First-principles data

amorphous Ga-Zn oxide (Ga:Zn = 5:1), Ga atom (bonded to 4 O; 2.82 Å from the defect) at interstitial H (charge -1; as H on metal; nearest metals Ga at 1.5 Å, Ga at 2.7 Å, Ga at 2.8 Å, Ga at 3.2 Å and Zn at 3.4 Å)
functional: HSE06 on r2SCAN geometries
remark: such values missed their lab check; a learned potential made the glass; usually not the lowest form at this charge
quadrupole coupling C_Q of ⁷¹Ga: -8.2 MHz

amorphous In-Ga oxide (In:Ga = 1:2), Ga atom (bonded to 5 O; 3.33 Å from the defect) at interstitial H (charge -1; as H on metal; nearest metals Ga at 1.5 Å, Ga at 2.5 Å, Ga at 3.0 Å, Ga at 3.1 Å and Ga at 3.3 Å)
functional: HSE06 on r2SCAN geometries
remark: such values missed their lab check; a learned potential made the glass; usually not the lowest form at this charge
quadrupole coupling C_Q of ⁷¹Ga: -20.3 MHz

Ga-Zn-O in the amorphous phase (Ga:Zn at. ratio 2:1), Ga atom (bonded to 4 O; 3.57 Å from the defect) at an O vacancy (charge +2; the missing O was bonded to 2 Ga and 1 Zn; nearest metals Ga at 1.9 Å, Ga at 2.2 Å, Zn at 2.5 Å, Ga at 3.4 Å and Ga at 3.5 Å)
functional: HSE06 on r2SCAN geometries
remark: such values missed their lab check; a learned potential made the glass; the sign means little, as η is near 1
quadrupole coupling C_Q of ⁷¹Ga: -8.5 MHz

Ga2O3 in the amorphous phase, Ga atom (bonded to 4 O; 3.40 Å from the defect) at an O vacancy holding one H (charge +1; as H on metal; the missing O was bonded to 3 Ga; nearest metals Ga at 1.9 Å, Ga at 2.2 Å, Ga at 2.6 Å, Ga at 2.7 Å and Ga at 2.9 Å)
functional: r2SCAN
remark: such values missed their lab check; a learned potential made the glass
quadrupole coupling C_Q of ⁷¹Ga: 18.0 MHz
field-gradient asymmetry η: 0.70

amorphous In-Ga oxide (In:Ga = 1:5), Ga atom (bonded to 4 O; 3.18 Å from the defect) at an O vacancy holding two H (charge 0; as two H on metals; the missing O was bonded to 3 Ga; nearest metals Ga at 1.9 Å, Ga at 2.0 Å, Ga at 2.1 Å, Ga at 3.7 Å and Ga at 3.9 Å)
functional: r2SCAN
remark: such values missed their lab check; a learned potential made the glass
quadrupole coupling C_Q of ⁷¹Ga: -19.8 MHz
field-gradient asymmetry η: 0.66